| Compound | System | Theory | Remark | ΔG(separated reactants → adduct Int2) at 25 °C [kJ mol⁻¹] | ΔG‡(TS2, H transfer) measured from the separated reactants at 25 °C [kJ mol⁻¹] | ΔG(INT3, adduct) vs. separated reactants at 25 °C [kJ mol⁻¹] |
|---|---|---|---|---|---|---|
| Si–N scission of a water-solvated silicon nitride cluster (Si(NHSiH3)(OH)2-NHSiH3) by HF in combination with the H3O⁺ cation | associative route in 1 M pre-associated etchant with 3 extra explicit solvent waters | LC-ωPBE-D3(BJ)/SMD//B3LYP-D4 | this method missed its lab check | -17.1 | -12.5 | -42.6 |